Computed values

At the transition-state theory on optB88-vdW//r²SCAN+rVV10 level, the reaction O-[C3H9Si]* + InCp → O-In* + [C3H9Si]C5H5 (InCp = (cyclopentadienyl)indium) at a full inhibitor layer of (dimethylamino)trimethylsilane (bound by SiMe3(NMe2) + H* → SiC3H9* + C2H7N; 2.8 per nm²) on amorphous SiO2 surface bearing 4.1 OH groups per nm² (A = 1.45 nm², P = 10 Pa) (remark: not checked against measurements; one patch of a glass that a learned potential made; the slab has a lower form; with estimated vibrations) shows a log10 of the site-normalised net rate (s⁻¹) at 150 °C, parallel reactions not considered of -21.1, a log10 of the site-normalised net rate (s⁻¹) at 250 °C, parallel reactions not considered of -16.9 and a log10 of the site-normalised net rate (s⁻¹) at 350 °C, parallel reactions not considered of -14.0.
According to transition-state theory on optB88-vdW//r²SCAN+rVV10, the reaction Ru(tmm)(CO)3 → Ru(tmm)(CO)2* + CO* (Ru(tmm)(CO)3 = tricarbonyl(trimethylenemethane)ruthenium) at a full inhibitor layer of benzotriazole (bound by benzotriazole → C6H4N3* + ½ H2; 5.0 per nm²) on TiN (100), bare (A = 1.78 nm², P = 10 Pa) (remark: not checked against measurements; a surface atom is drawn up, over an unknown barrier; from a constrained structure, not a true saddle; its electronic state is in doubt; the final products' energy is unknown; with estimated vibrations) has a log10 of the site-normalised net rate (s⁻¹) at 150 °C, parallel reactions not considered of -70.2, a log10 of the site-normalised net rate (s⁻¹) at 250 °C, parallel reactions not considered of -57.3 and a log10 of the site-normalised net rate (s⁻¹) at 350 °C, parallel reactions not considered of -48.4.
At the transition-state theory on rev-vdW-DF2//r²SCAN+rVV10 level, the reaction Hf(NMe2)4 → Hf(NMe2)3* + NMe2* (Hf(NMe2)4 = tetrakis(dimethylamido)hafnium) at a full inhibitor layer of thiophene (bound by thiophene → C4H4S*; 2.7 per nm²) on bare W(110) slab (A = 1.48 nm², P = 10 Pa) (remark: not checked against measurements; other bonds change too; the product can fall back, so it assumes a further step that takes 1 s; with estimated vibrations) shows a log10 of the site-normalised net rate (s⁻¹) at 150 °C, parallel reactions not considered of -16.4, a log10 of the site-normalised net rate (s⁻¹) at 250 °C, parallel reactions not considered of -14.6 and a log10 of the site-normalised net rate (s⁻¹) at 350 °C, parallel reactions not considered of -14.2.
According to transition-state theory on r²SCAN+rVV10, the reaction [C2H2N3]* + MoO2Cl2 → Cl* + [C2H2N3]MoO2Cl at a full inhibitor layer of 1,2,4-triazole (bound by triazole + NH2* → C2H2N3* + NH3; 3.4 per nm²), less one molecule per cell, on amorphous Si3N4 surface with 4.3 NH2 nm⁻² and 4.3 NH nm⁻² (A = 1.16 nm², P = 10 Pa) (remark: not checked against measurements; its edge-sharing tetrahedra may be unusually reactive; one patch of a glass that a learned potential made; the slab has a lower form; with estimated vibrations) has a log10 of the site-normalised net rate (s⁻¹) at 250 °C, parallel reactions not considered of -14.8, a log10 of the site-normalised net rate (s⁻¹) at 400 °C, parallel reactions not considered of -11.4 and a log10 of the site-normalised net rate (s⁻¹) at 550 °C, parallel reactions not considered of -9.5.
At the transition-state theory on ωB97M-V//r²SCAN+rVV10 level, the reaction O-H* + HfCp2Me2 → O-Hf(C5H5)2Me* + CH4 (HfCp2Me2 = bis(cyclopentadienyl)dimethylhafnium) at a full inhibitor layer of acetylacetone (enol) (bound by Hacac + OH* → C5H7O2* + H2O; 3.3 per nm²) on amorphous HfO2 with 6.7 OH per nm² (1.19 nm² cell, gas at 10 Pa) (remark: not checked against measurements; a spectator ligand has slipped on or left its metal; a surface atom is drawn up, over an unknown barrier; an unconfirmed saddle; one patch of a glass that a learned potential made; with estimated vibrations) shows a log10 of the site-normalised net rate (s⁻¹) at 150 °C, parallel reactions not considered of -25.4, a log10 of the site-normalised net rate (s⁻¹) at 250 °C, parallel reactions not considered of -21.0 and a log10 of the site-normalised net rate (s⁻¹) at 350 °C, parallel reactions not considered of -18.1.
According to transition-state theory on HSE06-D3(BJ)//r²SCAN+rVV10, the reaction C4H9S* → C4H8 + S* + H* at a full inhibitor layer of butanethiol (bound by BuSH + OH* → C4H9S* + H2O; 3.0 per nm²) on hydroxylated monoclinic ZrO2(-111), with 4.5 bridging OH per nm² (1.33 nm² cell) (remark: r2SCAN+rVV10 missed its lab check on layers' densities and losses; the loss may only thin the layer; with estimated vibrations) has a log10 of the site-normalised net rate (s⁻¹) at 150 °C, parallel reactions not considered of -13.9, a log10 of the site-normalised net rate (s⁻¹) at 250 °C, parallel reactions not considered of -8.7, a log10 of the site-normalised net rate (s⁻¹) at 350 °C, parallel reactions not considered of -5.2 and a log10 of the site-normalised net rate (s⁻¹) at 450 °C, parallel reactions not considered of -2.7.
At the transition-state theory on HSE06-D3(BJ)//r²SCAN+rVV10 level, the reaction O-H* + MoOCl4 → O-MoOCl3* + HCl at a full inhibitor layer of acetic acid (bound by AcOH + OH* → C2H3O2* + H2O; 5.4 per nm²) on amorphous Al2O3 surface bearing 7.2 OH groups per nm² (A = 1.11 nm², P = 10 Pa) (remark: not checked against measurements; one patch of a glass that a learned potential made; the reference layer relaxed to a lower form; the slab has a lower form; with estimated vibrations) shows a log10 of the site-normalised net rate (s⁻¹) at 250 °C, parallel reactions not considered of -20.7, a log10 of the site-normalised net rate (s⁻¹) at 400 °C, parallel reactions not considered of -16.2 and a log10 of the site-normalised net rate (s⁻¹) at 550 °C, parallel reactions not considered of -13.3.
According to transition-state theory on optB88-vdW//r²SCAN+rVV10, the reaction Hf(NMe2)4 → Hf(NMe2)3* + NMe2* (Hf(NMe2)4 = tetrakis(dimethylamido)hafnium) at a full inhibitor layer of 2,2,6,6-tetramethyl-3,5-heptanedione (enol) (bound by Hthd → C11H19O2* + ½ H2; 1.3 per nm²) on bare Cu(111) slab (A = 1.48 nm², P = 10 Pa) (remark: not checked against measurements; no saddle was found; the inhibitors move aside, over an unknown barrier; the product can fall back, so it assumes a further step that takes 1 s; the products lie above the transition state; with estimated vibrations) has a log10 of the site-normalised net rate (s⁻¹) at 150 °C, parallel reactions not considered of -24.5, a log10 of the site-normalised net rate (s⁻¹) at 250 °C, parallel reactions not considered of -23.3 and a log10 of the site-normalised net rate (s⁻¹) at 350 °C, parallel reactions not considered of -22.5.
At the transition-state theory on r²SCAN+rVV10 level, the reaction Ru(tmm)(CO)3 → Ru(tmm)(CO)2* + CO (Ru(tmm)(CO)3 = tricarbonyl(trimethylenemethane)ruthenium) at a full inhibitor layer of acetic acid (bound by AcOH + OH* → C2H3O2* + H2O; 5.7 per nm²), less one molecule per cell, on wurtzite CoO(0001) with 5.7 bridging OH per nm² (a model of native cobalt oxide) (A = 1.40 nm², P = 10 Pa) (remark: not checked against measurements; with estimated vibrations) shows a log10 of the site-normalised net rate (s⁻¹) at 150 °C, parallel reactions not considered of -18.5, a log10 of the site-normalised net rate (s⁻¹) at 250 °C, parallel reactions not considered of -15.1 and a log10 of the site-normalised net rate (s⁻¹) at 350 °C, parallel reactions not considered of -12.8.
At the transition-state theory on optB88-vdW//r²SCAN+rVV10 level, the reaction [C3H5O]* + MoCl5 → Cl* + [C3H5O]MoCl4* at a full inhibitor layer of acetone (bound by acetone → C3H5O* + ½ H2; 4.6 per nm²) on bare Mo(110) slab (A = 1.54 nm², P = 10 Pa) (remark: not checked against measurements; each molecule is taken to wait as the bound ion; from a constrained structure, not a true saddle; the adsorbed precursor is ionized, so this holds only at about one per cell; the product can fall back, so it assumes a further step that takes 1 s; the top may be a constrained point on the way into the layer; with estimated vibrations) shows a log10 of the site-normalised net rate (s⁻¹) at 250 °C, parallel reactions not considered of -2.1, a log10 of the site-normalised net rate (s⁻¹) at 400 °C, parallel reactions not considered of -3.2 and a log10 of the site-normalised net rate (s⁻¹) at 550 °C, parallel reactions not considered of -5.2.
According to transition-state theory on optB88-vdW//r²SCAN+rVV10, the reaction [C4H10O3P]* + Ru(tmm)(CO)3 → [C4H10O3P]Ru(tmm)(CO)2* + CO (Ru(tmm)(CO)3 = tricarbonyl(trimethylenemethane)ruthenium) at a full inhibitor layer of butylphosphonic acid (bound by BuPO3H2 + OH* → PC4H10O3* + H2O; 1.4 per nm²) on model native oxide of W: a-WO3, 4.1 OH nm⁻² (A = 1.46 nm², P = 10 Pa) (remark: not checked against measurements; a structure isn't fully relaxed; from a constrained structure, not a true saddle; its electronic state is in doubt; may be too low, as electrons probably enter the slab's coarsely sampled conduction band; one patch of a glass that a learned potential made; with estimated vibrations) has a log10 of the site-normalised net rate (s⁻¹) at 150 °C, parallel reactions not considered of -14.6, a log10 of the site-normalised net rate (s⁻¹) at 250 °C, parallel reactions not considered of -12.1 and a log10 of the site-normalised net rate (s⁻¹) at 350 °C, parallel reactions not considered of -10.3.
According to transition-state theory on r²SCAN+rVV10, the reaction [C4H7O]* + Ru(dmbd)(CO)3 → [C4H7O]Ru(dmbd)(CO)2* + CO (Ru(dmbd)(CO)3 = tricarbonyl(2,3-dimethylbutadiene)ruthenium) at a full inhibitor layer of butanal (bound by butanal → C4H7O* + ½ H2; 3.8 per nm²), less one molecule per cell, on bare Ru(0001) slab (A = 1.57 nm², P = 10 Pa) (remark: not checked against measurements; a spectator ligand has slipped on or left its metal; with estimated vibrations) has a log10 of the site-normalised net rate (s⁻¹) at 150 °C, parallel reactions not considered of 0.0, a log10 of the site-normalised net rate (s⁻¹) at 250 °C, parallel reactions not considered of -0.5 and a log10 of the site-normalised net rate (s⁻¹) at 350 °C, parallel reactions not considered of -0.9.
At the transition-state theory on ωB97M-V//r²SCAN+rVV10 level, the reaction O-H* + Ru(dmbd)(CO)3 → O-Ru(CO)3(dmbd·H)* (Ru(dmbd)(CO)3 = tricarbonyl(2,3-dimethylbutadiene)ruthenium) on amorphous Ta2O5 surface bearing 4.7 OH groups per nm² (A = 1.27 nm², P = 10 Pa) (remark: r2SCAN+rVV10 missed its lab check on sticking probabilities; a lower path may exist; one patch of a glass that a learned potential made; the product can fall back, so it assumes a further step that takes 1 s; the slab has a lower form) shows a log10 of the site-normalised net rate (s⁻¹) at 150 °C, parallel reactions not considered of -1.6, a log10 of the site-normalised net rate (s⁻¹) at 250 °C, parallel reactions not considered of -4.2, a log10 of the site-normalised net rate (s⁻¹) at 350 °C, parallel reactions not considered of -5.9 and a log10 of the site-normalised net rate (s⁻¹) at 450 °C, parallel reactions not considered of -7.2.
At the transition-state theory on rev-vdW-DF2//r²SCAN+rVV10 level, the reaction O-H* + MoO2Cl2 → O-MoO2Cl* + HCl at a full inhibitor layer of trimethoxy(propyl)silane (bound by Si(nPr)(OMe)3 + H* → SiC5H13O2* + CH4O; 2.0 per nm²), less one molecule per cell, on amorphous TiO2 surface bearing 4.1 OH groups per nm² (A = 1.46 nm², P = 10 Pa) (remark: not checked against measurements; one patch of a glass that a learned potential made; with estimated vibrations) shows a log10 of the site-normalised net rate (s⁻¹) at 250 °C, parallel reactions not considered of -0.6, a log10 of the site-normalised net rate (s⁻¹) at 400 °C, parallel reactions not considered of -0.6 and a log10 of the site-normalised net rate (s⁻¹) at 550 °C, parallel reactions not considered of -0.6.